Calculated properties

| crystal | system | theory | mean bond length ⟨d(C–host)⟩ for C at a site in the 6th atomic layer [Å] | mean length of the C atom's bonds to the host (in the ninth atomic layer) [Å] |
|---|---|---|---|---|
| H-terminated Ge(001)-(2×1) | neutral C atom on Ge's site, lateral cell area of 1.28 nm² | r²SCAN+rVV10 | 2.10 | 2.10 |